{"compound": "Ru-doped Σ5 (310)[001] symmetric tilt grain boundary in bcc W", "system": "W-site substitution, solute areal density 1.26 nm⁻²", "method": "r²SCAN + Landauer transport", "remark": "this method missed its lab check on pure metals' clean boundaries; may not be converged", "increase in resistance-area product over the clean boundary [fΩ m²]": 0, "area-specific resistance [fΩ m²]": 1.13, "mean electron reflection probability [%]": 49.6, "ballistic Landauer conductance per unit area [×10¹⁵ S/m²]": 0.4385}